formula, symmetry, method, lowest optical phonon frequency at Γ (imaginary shown as negative) [cm^-1]
Ti3MoC3N, R3m, DFT (PBEsol), 140.6
Co8Si, No. 139, DFT (PBEsol), 166.9
PtPdTe4, C2/m, DFT (PBEsol), 42.45
Ti6CrGa5, No. 71, DFT (PBEsol), 109.9